Calculated properties

Crystal	Symmetry	Theory	Theoretical band gap [eV]
La2CuInS5	Cmc21	r2SCAN+rVV10	0.5
Tl2SrSe2	R-3m, #166	HSE06	1.8
SrO2 (strontium peroxide)	C2/c, #15	HSE06	5.1
KBa6TiRu4O18	P-3m1, #164	HSE06	0.0